| Formula | Method | Remark | Result |
|---|---|---|---|
| one S guest atom on free-standing monolayer 1H-WSe2 with a top-and-bottom pair of V_Se (closest possible) | HSE06-D3(BJ) on r²SCAN+rVV10 geometries | r2SCAN+rVV10 missed the one such barrier measured; bonds of the sheet break open; partly strain, at r2SCAN+rVV10's lattice constant | energy relative to the free atom (at the transition state for passing through) -4.44 eV; energy relative to an adatom on the pristine sheet (at the transition state for passing through) -2.70 eV |
| one P guest atom on free-standing monolayer 1H-MoS2 with a top-and-bottom pair of V_S (closest possible) | HSE06-D3(BJ) on r²SCAN+rVV10 geometries | r2SCAN+rVV10 missed the one such barrier measured; bonds of the sheet break open; partly strain, at r2SCAN+rVV10's lattice constant | energy relative to the free atom (at the transition state for passing through) -3.30 eV; energy relative to an adatom on the pristine sheet (at the transition state for passing through) -2.42 eV |
| one B atom on free-standing monolayer h-BN with a four-atom hole (one B and its three neighbours) | r²SCAN+rVV10 | r2SCAN+rVV10 missed the one such barrier measured; bonds of the sheet break open; changing places with one of the sheet's atoms may be far easier | energy relative to the free atom (at the transition state for passing through) -3.69 eV; energy relative to an adatom on the pristine sheet (at the transition state for passing through) -3.06 eV |
| isolated V atom on free-standing monolayer octahedral (1T) PtSe2 with one Pt site vacant | RPBE on r²SCAN+rVV10 geometries | the same calculation in r2SCAN+rVV10 missed its lab check; the top is a crossing of two electronic states | energy relative to the free atom (at the transition state for passing through) -2.48 eV; energy relative to an adatom on the pristine sheet (at the transition state for passing through) 0.00 eV |
| one N atom on free-standing h-BN monolayer with a V_2 divacancy | HSE06-D3(BJ) on r²SCAN+rVV10 geometries | r2SCAN+rVV10 missed the one such barrier measured; bonds of the sheet break open; the top is no saddle, but the path's highest minimum; changing places with one of the sheet's atoms may be far easier; partly strain, at r2SCAN+rVV10's lattice constant | energy relative to the free atom (at the transition state for passing through) -6.77 eV; energy relative to ½ N2 (at the transition state for passing through) -1.90 eV; energy relative to an adatom on the pristine sheet (at the transition state for passing through) -6.57 eV |
| single F atom on free-standing graphene, divacancy with 4 rim C → N substitutions | r²SCAN+rVV10 | not checked against measurements; roughly relaxed, and needn't be a minimum or a saddle | energy relative to the free atom (held at the neck of the widest channel) 1.12 eV |
| one Re atom on free-standing monolayer 1T-PtSe2 with one Pt vacancy | RPBE on r²SCAN+rVV10 geometries | the same calculation in r2SCAN+rVV10 missed its lab check; the top is a crossing of two electronic states | energy relative to the free atom (at the transition state for passing through) -2.77 eV |
| single Fe atom on unsupported 1H-phase WS2 monolayer with one substitutional O at an upper-face S site | RPBE on r²SCAN+rVV10 geometries | the same calculation in r2SCAN+rVV10 missed its lab check; the path crosses beside the opening | energy relative to the free atom (at the transition state for passing through) 1.60 eV; energy relative to an adatom on the pristine sheet (at the transition state for passing through) 2.82 eV |
| one Cs atom on free-standing pristine monolayer GaSe | RPBE on r²SCAN+rVV10 geometries | the same calculation in r2SCAN+rVV10 missed its lab check; may not be converged | energy relative to the free atom (at the transition state for passing through) 3.58 eV |
| single Y atom on unsupported 1H-phase MoTe2 monolayer with one substitutional O at an upper-face Te site | r²SCAN+rVV10 | this method missed its lab check | energy relative to the free atom (at the transition state for passing through) -1.73 eV; energy relative to bulk Y (at the transition state for passing through) 2.60 eV; energy relative to an adatom on the pristine sheet (at the transition state for passing through) 0.29 eV |
| one Se atom on free-standing graphene with a divacancy rebuilt as three pentagons and three heptagons | r²SCAN+rVV10 | r2SCAN+rVV10 missed the one such barrier measured; bonds of the sheet break open | energy relative to the free atom (at the transition state for passing through) 3.28 eV |
| one Nb atom on free-standing monolayer 1H-WSe2 with a vacancy of one W and all its six Se neighbours | r²SCAN+rVV10 | this method missed its lab check; the top is a crossing of two electronic states; includes a lasting relaxation of the sheet; the empty opening is metastable | energy relative to the free atom (at the transition state for passing through) -7.68 eV; energy relative to bulk Nb (at the transition state for passing through) -0.91 eV; energy relative to an adatom on the pristine sheet (at the transition state for passing through) -5.98 eV |
| one Sr atom on unsupported 1H-MoS2 monolayer with three S columns removed around a single ring | HSE06+rVV10 on r²SCAN+rVV10 geometries | the same calculation in r2SCAN+rVV10 missed its lab check | energy relative to the free atom (at the transition state for passing through) -0.58 eV; energy relative to an adatom on the pristine sheet (at the transition state for passing through) 1.00 eV |
| individual Br atom on a defect-free, free-standing trigonal prismatic (1H) WSe2 monolayer | RPBE-D3(0) on r²SCAN+rVV10 geometries | r2SCAN+rVV10 missed the one such barrier measured; bonds of the sheet break open; new bonds form within the sheet; partly strain, at r2SCAN+rVV10's lattice constant | energy relative to the free atom (at the transition state for passing through) 7.18 eV; energy relative to ½ Br2 (at the transition state for passing through) 8.30 eV |